Computed values

We ran ωB97M-V//ωB97X-D3(BJ) on the gas-phase dissociation ZrCp2Cl2 → ZrCpCl2 + Cp (remark: not checked against measurements) and found that its dissociation energy at 0 K is 3.75 eV.
We ran B2GP-PLYP-D3(BJ)//ωB97X-D3(BJ) on cleavage of the SiH₂I–Br bond in gas-phase SiH₂BrI (remark: not checked against measurements) and found that its dissociation energy at 0 K is 3.81 eV.
When the gas-phase dissociation butyrolactone → C4H5O2 (SMILES O=C1[CH]CCO1) + H (parent molecule: γ-butyrolactone) is calculated with ωB97M-V//ωB97X-D3(BJ) (remark: not checked against measurements), the dissociation energy at 0 K is 4.01 eV.
When the gas-phase dissociation AlPhCl → AlPh + Cl is calculated with ωB97M-V//ωB97X-D3(BJ) (remark: not checked against measurements), the dissociation energy at 0 K is 3.49 eV.
We ran ωB97M-V//ωB97X-D3(BJ) on the gas-phase dissociation RuOF4 → RuOF3 + F (remark: not checked against measurements) and found that its dissociation energy at 0 K is 2.76 eV.
When the gas-phase dissociation MeNH2 → CH3 + NH2 (parent molecule: methylamine) is calculated with B2GP-PLYP-D3(BJ)//ωB97X-D3(BJ) (remark: not checked against measurements), the dissociation energy at 0 K is 3.46 eV.
When cleavage of the TaF₄–H bond in gas-phase TaHF₄ is calculated with B2GP-PLYP-D3(BJ)//ωB97X-D3(BJ) (remark: not checked against measurements), the dissociation energy at 0 K is 2.87 eV.
When the gas-phase dissociation Hf(OMe)4(CO) → Hf(OMe)3(CO) + OCH3 is calculated with B2GP-PLYP-D3(BJ)//ωB97X-D3(BJ) (remark: not checked against measurements), the dissociation energy at 0 K is 4.55 eV.
When the fragmentation of RhBr into rhodium and bromine atoms in the vapor phase is calculated with r2SCAN-D4//ωB97X-D3(BJ) (remark: not checked against measurements; includes a large, rough spin-orbit shift; a ground state's spin is unsure; an atom's spin-orbit lowering may be too small), the dissociation energy at 0 K is 3.15 eV.
We ran PBE0-D3(BJ)//ωB97X-D3(BJ) on the gas-phase dissociation SiMeF3 → SiF3 + CH3 (remark: not checked against measurements) and found that its dissociation energy at 0 K is 4.22 eV.
We ran B2GP-PLYP-D3(BJ)//ωB97X-D3(BJ) on cleavage of the WH₃–H bond in gas-phase WH₄ (remark: not checked against measurements) and found that its dissociation energy at 0 K is 2.89 eV.
When cleavage of the NBr–H bond in gas-phase NHBr is calculated with CCSD(T)//ωB97X-D3(BJ) (remark: not checked against measurements), the dissociation energy at 0 K is 3.40 eV.